First-principles data

According to DFT-LDA, ordered Zn3Al1.5Ga0.5O6 in Pm has a theoretical E_gap of 1.57 eV.